First-principles data

Task: estimate the LDA result for Al4CuIr3 (#139) (ordered I4/mmm structure with 50% unlike-atom pairs) (remark: doubtful: it includes the strain energy of another functional's geometry).
Answer: energy relative to the P4/mmm ordering -0.718 meV atom⁻¹

Q: What does TM give for La2SbSe (#74) (remark: doubtful: it includes the strain energy of another functional's geometry)?
A: The energy relative to the P4/mmm ordering is -6.644 meV atom⁻¹.